## Sc4GeBiSe2 in #10
r2SCAN results
elastic constant (C11): 136 GPa
elastic constant (C12): 41.4 GPa
elastic constant (C13): 48.6 GPa
elastic constant (C22): 136 GPa
elastic constant (C23): 52.1 GPa
elastic constant (C33): 128 GPa

## BiCdSe2Br in #62
r2SCAN+rVV10 results
elastic constant (C11): 58.6 GPa
elastic constant (C12): 33.3 GPa
elastic constant (C13): 31.9 GPa
elastic constant (C22): 76.6 GPa
elastic constant (C23): 28.1 GPa
elastic constant (C33): 54.0 GPa

## TiFe6Al6 in Immm
r2SCAN results
elastic constant (C11): 315 GPa
elastic constant (C12): 29.5 GPa
elastic constant (C13): 76.2 GPa
elastic constant (C22): 323 GPa
elastic constant (C23): 28.5 GPa
elastic constant (C33): 318 GPa

## LaCuGa2 in #65
r2SCAN results
elastic constant (C11): 157 GPa
elastic constant (C12): 58.8 GPa
elastic constant (C13): 39.4 GPa
elastic constant (C22): 135 GPa
elastic constant (C23): 70.2 GPa
elastic constant (C33): 121 GPa

## BaSrCa2Se4 in #10
r2SCAN+rVV10 results
elastic constant (C11): 85.3 GPa
elastic constant (C12): 25.4 GPa
elastic constant (C13): 32.8 GPa
elastic constant (C22): 84.6 GPa
elastic constant (C23): 32.7 GPa
elastic constant (C33): 80.9 GPa

## Sr4InGa3 in #25
r2SCAN results
elastic constant (C11): 62.3 GPa
elastic constant (C12): 22.7 GPa
elastic constant (C13): 20.1 GPa
elastic constant (C22): 44.0 GPa
elastic constant (C23): 22.5 GPa
elastic constant (C33): 43.9 GPa

## CaAgVO4 in #11
r2SCAN results
remark: elastically unstable
elastic constant (C11): 95.6 GPa
elastic constant (C12): 3.9 GPa
elastic constant (C13): 20.7 GPa
elastic constant (C22): 34.1 GPa
elastic constant (C23): 25.7 GPa
elastic constant (C33): 126 GPa

## Ca2MgIr2 in #71
r2SCAN results
elastic constant (C44): 27.1 GPa
elastic constant (C55): 41.1 GPa
elastic constant (C66): 40.1 GPa